DFT results

[PBEsol ΔSCF on r²SCAN+rVV10 geometries] bare, unpassivated (100) TiN, surface Ti atom (bonded to 5 N, and to O of the adsorbate; 0.1 Å below the adsorbate-free surface's top heavy atom) beside intact adsorbed MeOH, coverage = 0.86/nm2 (remark: its lab check passed, but had no case like this; its calibration, in a metal, may not carry over): Ti 2p3/2 binding energy (referenced to the Fermi level, calibrated to one measured line) = 454.88 eV
[PBEsol ΔSCF on r²SCAN+rVV10 geometries] (0001) surface of ruthenium with every fcc hollow occupied by one hydrogen atom, Ti atom (in C8H25N4Ti, which has no bond to the surface; bonded to 4 N) of reacted Ti(NMe2)4 (turned into C8H25N4Ti (with H from the slab, with no bond to the surface)), coverage = 0.99/nm2 (remark: its lab check passed, but had no case like this; its calibration, in a metal, may not carry over; other products may be lower; a charge-transfer final state, so the main line may lie higher; less sure for a transition metal in a compound): Ti 2p3/2 binding energy (referenced to the Fermi level, calibrated to one measured line) = 455.46 eV
[r²SCAN ΔSCF on r²SCAN+rVV10 geometries] clean C54-TiSi2(001), surface Ti atom (bonded to 8 Si, and to N of the adsorbate; 0.2 Å above the adsorbate-free surface's top heavy atom; one of 3 alike) beside reacted Ta(NMe2)5 (split into C8H24N4Ta (on Si and Ti) and C2H6N (on Ti)), coverage = 0.64/nm2 (remark: its lab check passed, but had no case like this; the thin slab distorts; the surface is metastable, as it has a lower form; its calibration, in a metal, may not carry over; other products may be lower): Ti 2p3/2 binding energy (referenced to the Fermi level, calibrated to one measured line) = 454.26 eV
[LAK ΔSCF on r²SCAN geometries] TiN(001)/monoclinic HfO2(010)/TiN(001) capacitor with excess oxygen (7.5 atoms/nm²), Ti atom (bonded to 1 O at 1.93 Å and 5 N at 2.06 to 2.26 Å; in the electrode's outer plane) in a stack (remark: atoms' shifts narrowly missed their lab check; one small model of the interface): Ti 2p3/2 binding energy relative to the Fermi level, calibrated to one measured line = 455.90 eV, Ti 2p core-level shift (CLS) with respect to the mean line inside the electrode = 0.87 eV
[LAK ΔSCF on r²SCAN geometries] orthorhombic Hf0.5Zr0.5O2 sandwiched between two TiN(111) electrodes, Ti atom (bonded to 5 N at 2.07 to 2.14 Å; 2.2 Å from the defect's centre; 2.3 Å into the electrode from the electrode's outer plane that the polarization points away from) at an N vacancy (3.5 Å into the electrode from the electrode's outer plane that the polarization points towards) in a stack (remark: atoms' shifts narrowly missed their lab check; one small model of the interface; the stack's own moments are left out): Ti 2p3/2 binding energy relative to the Fermi level, calibrated to one measured line = 454.78 eV, ΔBE of Ti 2p (reference: mean line inside the electrode, defect absent) = -0.20 eV
[r²SCAN ΔSCF on r²SCAN+rVV10 geometries] TiO2(001) (anatase, hydroxylated, terminal OH at 4.7 nm⁻²), Ti atom (in C4H13N2OTi; bonded to 2 N and O, and to 2 O of the surface) of the adsorbed product of the step O-Ti(NMe2)3* + H2O → O-Ti(NMe2)2(OH)* + HNMe2 (earlier: Ti(NMe2)4 binds at O-H and loses NMe2 as HNMe2), coverage = 0.78/nm2 (remark: its lab check passed, but had no case like this; the real surface's full reconstruction is left out; its calibration, in a metal, may not carry over; the product may have lower forms; less sure for a transition metal in a compound): Ti 2p3/2 core-electron binding energy (CEBE) from the adsorbate-free substrate's vacuum level on a scale anchored to one measured line = 461.74 eV
[PBEsol ΔSCF on r²SCAN+rVV10 geometries] α-cristobalite SiO2(101) surface with 4.9 single silanol groups per nm², Ti atom (in C12H33N4Ti; bonded to 4 N, and to O of the surface) of reacted Ti(NEtMe)4 (turned into C12H33N4Ti (with H from the slab, on O)), coverage = 0.61/nm2 (remark: its lab check passed, but had no case like this; its calibration, in a metal, may not carry over; other products may be lower; less sure for a transition metal in a compound): Ti 2p3/2 core-electron binding energy (CEBE) from the adsorbate-free substrate's vacuum level on a scale anchored to one measured line = 461.09 eV
[RPBE ΔSCF on r²SCAN+rVV10 geometries] bare, unpassivated (110) RuAl, Ti atom (in Br3Ti; bonded to 3 Br, and to Ru and 2 Al of the surface) of reacted TiBr4 (split into Br3Ti (on Al and Ru) and Br (on Ru)), coverage = 1.00/nm2 (remark: its lab check passed, but had no case like this; its calibration, in a metal, may not carry over; other products may be lower; less sure for a transition metal in a compound): Ti 2p3/2 binding energy (referenced to the Fermi level, calibrated to one measured line) = 454.51 eV